* HfTi3Cr3N7 in I4mm: r²SCAN+rVV10 (remark: not the ground state) DOS within ~0.4 eV of EF 0.321 states/eV per atom, spin polarization near EF 1.59 %, largest single-site spin moment (m_max) 2.511 μ_B
* tetragonal FePd₈(100) surface in I4/mmm, 8.2 Å thick layer: r²SCAN total magnetic moment per atom 0.73 μB per atom
* A15 niobium-germanium in Pm-3n, Cd_Nb, 1 out of 24: r²SCAN energy of substitution 0.89 eV
* orthorhombic ScHf₂NiCu₂Al₃(010) surface in Amm2, 11.1 Å thick layer: r²SCAN+rVV10 work function φ 3.66 eV
* tetragonal Au₈Cu in I4/mmm: MACE-MPA-0 (machine-learned potential) E_f 0.00 eV per atom
* stibnite antimony sulfide in Pnma, sheet, thickness 1 layer: rev-vdW-DF2 electron affinity 4.45 eV
* Mg4CuGa in I422, Cd substituting for Mg, 1 in 16: r²SCAN+SOC energy of substitution 0.11 eV
* platinum, Pb_Pt, 1 out of 27: r²SCAN unit-cell edge length a 3.961 Å, doped-site bond distance d_avg, averaged over the 12 nearest neighbours 2.821 Å, per-atom volume change ΔV/V0 1.621 %
* NbPdGe in P-62m, neutral Nb vacancy, 27-atom cell: LDA DOS within ~0.4 eV of EF 0.656 states/eV per atom
* tetragonal TaCo₂Al₅ in I4/mmm, V_Co[0], 40-site supercell, all Δμ = 0 relative to the elemental phases: MS-B86bl (remark: doubtful: it includes the strain energy of another functional's geometry) E_f 1.56 eV
* A15 V₃Pt, Mo_V, 1 out of 24: GGA-PBEsol DOS within ~0.4 eV of EF 1.227 states/eV per atom
* tetragonal Cr₂FeGaN in P4/mmm, Fe_Ga[0], supercell of 30 atoms: HSE (remark: doubtful: the result may owe much to the strain of another method's geometry) DOS within ~0.4 eV of EF 0.246 states/eV per atom, spin polarization near EF -19.42 %
* ScInZnSe3 in P21/m, (010) surface, 3.9 Å film: TASK ionisation energy 6.05 eV
* hexagonal CsRbLa₂O₄ in P-6m2, Hf_La, 1 out of 8: SevenNet-0 (machine-learned potential) energy of substitution -0.38 eV
* tetragonal ScZrTi₂P₂(100) surface in I4mm, 7.3 Å thick layer: HSE (remark: doubtful: it includes the strain energy of another functional's geometry) surface energy γ 2.05 J/m2
* triclinic Li₂SiGe₃As₆ in P1: PET-MAD-S 1.6 (machine-learned potential) compression modulus 49 GPa